Calculated properties

bare Cu(111) surface, reaction [C6H5N]H* + SiH2(NEt2)2 → [C6H5N]SiH2(NEt2)* + HNEt2 (SiH2(NEt2)2 = bis(diethylamino)silane) at a full inhibitor layer of aniline (bound by aniline → C6H6N* + ½ H2; 5.4 per nm²), less one molecule per cell,, in-plane cell area 1.48 nm², pressure of the gas 10 Pa by transition-state theory on optB88-vdW//r2SCAN+rVV10 (remark: not checked against measurements; a higher saddle may lie on the way; an unconfirmed saddle; with estimated vibrations) -> log10 of the site-normalized net reaction rate in s⁻¹ at 150 °C, with competing channels neglected -23.4, log10 of the site-normalized net reaction rate in s⁻¹ at 250 °C, with competing channels neglected -19.4, log10 of the site-normalized net reaction rate in s⁻¹ at 350 °C, with competing channels neglected -16.7
TiN(111) covered by a complete O layer continuing the N sublattice, with H on one third of the O atoms, reaction C5H13O3Si* + H2 → C5H14O3Si + H* at a full inhibitor layer of trimethoxy(propyl)silane (bound by Si(nPr)(OMe)3 + H* → SiC5H13O2* + CH4O; 1.8 per nm²), in-plane cell area 1.62 nm², pressure of the gas 10 Pa by transition-state theory on optB88-vdW//r2SCAN+rVV10 (remark: r2SCAN+rVV10 missed its lab check on layers' densities and losses) -> log10 of the site-normalized net reaction rate in s⁻¹ at 150 °C, with competing channels neglected -27.3, log10 of the site-normalized net reaction rate in s⁻¹ at 250 °C, with competing channels neglected -21.6, log10 of the site-normalized net reaction rate in s⁻¹ at 350 °C, with competing channels neglected -17.7, log10 of the site-normalized net reaction rate in s⁻¹ at 450 °C, with competing channels neglected -14.9
amorphous HfO2 with 6.7 OH per nm², reaction O-H* + HfCp(NMe2)3 → O-Hf(C5H5)(NMe2)2* + HNMe2 (HfCp(NMe2)3 = (cyclopentadienyl)tris(dimethylamido)hafnium) at a full inhibitor layer of 1,2,4-triazole (bound by triazole + OH* → C2H2N3* + H2O; 4.2 per nm²), less one molecule per cell,, 1.19 nm² cell, gas at 10 Pa by transition-state theory on rev-vdW-DF2//r2SCAN+rVV10 (remark: not checked against measurements; a surface atom is drawn up, over an unknown barrier; from a constrained structure, not a true saddle; one patch of a glass that a learned potential made; the top may be a constrained point on the way into the layer; with estimated vibrations) -> log10 of the site-normalized net reaction rate in s⁻¹ at 150 °C, with competing channels neglected -12.0, log10 of the site-normalized net reaction rate in s⁻¹ at 250 °C, with competing channels neglected -10.9, log10 of the site-normalized net reaction rate in s⁻¹ at 350 °C, with competing channels neglected -10.1
amorphous Si3N4 with 4.3 NH2 and 4.3 NH per nm², reaction N-H* + Ru(EtCp)2 → N-Ru(EtCp)* + EtCpH (Ru(EtCp)2 = bis(ethylcyclopentadienyl)ruthenium) at a full inhibitor layer of pinacolborane (bound by HBpin + H* → BC6H12O2* + H2; 1.7 per nm²), less one molecule per cell,, 1.16 nm² cell, gas at 10 Pa by transition-state theory on r2SCAN+rVV10 (remark: not checked against measurements; its edge-sharing tetrahedra may be unusually reactive; one patch of a glass that a learned potential made; the slab has a lower form; with estimated vibrations) -> log10 of the site-normalized net reaction rate in s⁻¹ at 150 °C, with competing channels neglected -20.3, log10 of the site-normalized net reaction rate in s⁻¹ at 250 °C, with competing channels neglected -15.7, log10 of the site-normalized net reaction rate in s⁻¹ at 350 °C, with competing channels neglected -12.6
methylated amorphous SiO2 with 2.8 Si-CH3/nm² and 1.4 OH/nm² (model of SiOCH), reaction OH* + Si(OH)(OtBu)3 → C12H27O4Si* + H2O (Si(OH)(OtBu)3 = tris(tert-butoxy)(hydroxy)silane) at a full inhibitor layer of (dimethylamino)trimethylsilane (bound by SiMe3(NMe2) + H* → SiC3H9* + C2H7N; 0.7 per nm²), in-plane cell area 1.45 nm², pressure of the gas 10 Pa by transition-state theory on r2SCAN+rVV10 (remark: not checked against measurements; one patch of a glass that a learned potential made; the slab may have a lower form; with estimated vibrations) -> log10 of the site-normalized net reaction rate in s⁻¹ at 150 °C, with competing channels neglected -14.2, log10 of the site-normalized net reaction rate in s⁻¹ at 250 °C, with competing channels neglected -12.2, log10 of the site-normalized net reaction rate in s⁻¹ at 350 °C, with competing channels neglected -10.8
bare W(110) surface, reaction Hf(NMe2)4 → Hf(NMe2)3* + NMe2* (Hf(NMe2)4 = tetrakis(dimethylamido)hafnium) at a full inhibitor layer of phenol (bound by phenol → C6H5O* + ½ H2; 2.7 per nm²), in-plane cell area 1.48 nm², pressure of the gas 10 Pa by transition-state theory on r2SCAN+rVV10 (remark: not checked against measurements; the product can fall back, so it assumes a further step that takes 1 s; with estimated vibrations) -> log10 of the site-normalized net reaction rate in s⁻¹ at 150 °C, with competing channels neglected -10.2, log10 of the site-normalized net reaction rate in s⁻¹ at 250 °C, with competing channels neglected -11.9, log10 of the site-normalized net reaction rate in s⁻¹ at 350 °C, with competing channels neglected -13.1
bare Ru(0001) surface, reaction Ru(EtCp)(dmpd) → C14H19Ru* + H* (by C-H scission; Ru(EtCp)(dmpd) = (2,4-dimethylpentadienyl)(ethylcyclopentadienyl)ruthenium) at a full inhibitor layer of ethanol (bound by EtOH → C2H5O* + ½ H2; 5.7 per nm²), in-plane cell area 1.57 nm², pressure of the gas 10 Pa by transition-state theory on rev-vdW-DF2//r2SCAN+rVV10 (remark: not checked against measurements; an unconfirmed saddle; assumes that the H is carried off; the inhibitors move aside, over an unknown barrier; with estimated vibrations) -> log10 of the site-normalized net reaction rate in s⁻¹ at 150 °C, with competing channels neglected -15.5, log10 of the site-normalized net reaction rate in s⁻¹ at 250 °C, with competing channels neglected -12.8, log10 of the site-normalized net reaction rate in s⁻¹ at 350 °C, with competing channels neglected -10.9
bare Mo(110) surface, reaction ZnEt2 → C4H9Zn* + H* (by C-H scission; ZnEt2 = diethylzinc) at a full inhibitor layer of butanethiol (bound by BuSH → C4H9S* + ½ H2; 5.9 per nm²), less one molecule per cell,, in-plane cell area 1.54 nm², pressure of the gas 10 Pa by transition-state theory on r2SCAN+rVV10 (remark: not checked against measurements; from a constrained structure, not a true saddle; other bonds change too; the top may be a constrained point on the way into the layer; with estimated vibrations) -> log10 of the site-normalized net reaction rate in s⁻¹ at 150 °C, with competing channels neglected 2.0, log10 of the site-normalized net reaction rate in s⁻¹ at 250 °C, with competing channels neglected 1.5, log10 of the site-normalized net reaction rate in s⁻¹ at 350 °C, with competing channels neglected 1.1
wurtzite CoO(0001) with 5.7 bridging OH per nm² (a model of cobalt's native oxide), reaction O-H* + HfCl4 → O-HfCl3* + HCl at a full inhibitor layer of (dimethylamino)trimethylsilane (bound by SiMe3(NMe2) + H* → SiC3H9* + C2H7N; 2.8 per nm²), less one molecule per cell,, 1.40 nm² cell, gas at 10 Pa by transition-state theory on rev-vdW-DF2//r2SCAN+rVV10 (remark: not checked against measurements; from a constrained structure, not a true saddle; the products lie above the transition state; this method nearly closes the oxide's gap; with estimated vibrations) -> log10 of the site-normalized net reaction rate in s⁻¹ at 150 °C, with competing channels neglected 0.8, log10 of the site-normalized net reaction rate in s⁻¹ at 250 °C, with competing channels neglected 3.5, log10 of the site-normalized net reaction rate in s⁻¹ at 350 °C, with competing channels neglected 4.1